Calculated properties

DFT-PBE run on NiAs-type VS (P63/mmc) finished: volumetric mass density = 5.18 g/cm³, energy above the lowest-energy combination of other phases = 80 meV per atom, cohesive energy = 5.12 eV per atom, density of states at the Fermi energy = 0.74 per eV per atom; vs lab value: density 4.89 g/cm³ (hexagonal, theoretical density)
DFT-r2SCAN run on Li2TiO3 (C2/m) finished: bulk elastic modulus = 119 GPa
DFT-r2SCAN run on Cu3FePdO8 (C2) finished: E_form = -0.77 eV per atom
DFT-r2SCAN run on ScHf2TiN5 (Cm) finished: V/N = 12.7 Å^3/atom